{"formula": "C14H14CoN8O2", "sg": "P21/c, monoclinic", "xc": "r2SCAN+rVV10", "hole density of states mass [m_e]": 3.7, "effective density of valence states at 300 K [per cm³]": 1.8e+20, "distance to the next valence band of its spin [eV]": 0.16}
{"formula": "Y[B(OH)4](SO4)·2H2O", "sg": "P-1, triclinic", "xc": "r2SCAN+rVV10", "hole density of states mass [m_e]": 6.3, "effective density of valence states at 300 K [per cm³]": 4e+20, "distance to the next valence band [eV]": 0.01}